Computed values

A surface Ir atom (bonded to H and 9 Ir; level with the adsorbate-free surface's top heavy atom; one of 2 alike) beside reacted SiH2Cl2 (split into Cl2Si (on Ir) and 2 × H (on Ir)) on bare Ir(111) (coverage 0.98 per nm²) was studied in RPBE ΔSCF on r2SCAN+rVV10 geometries (remark: its lab check passed, but had no case like this; other products may be lower), where its EB(Ir 4f7/2) (EF = 0, calibrated to one experimental line) equals 60.38 eV and its Ir 4f7/2 BE shift from the substrate signal equals -0.43 eV.